Calculated properties

- MnIn2O4 (I41/amd), Br substituting for O, 1 in 16: r2SCAN+rVV10 calculated maximum gap around the Fermi energy 0.736 eV, calculated E_gap (HOMO-LUMO) 0.000 eV
- GaAu, (001)-oriented film, about 9 Å thick: DFT-PBEsol (remark: doubtful) electronic density of states near the Fermi level (within about 0.2 eV) 0.382 states/eV per atom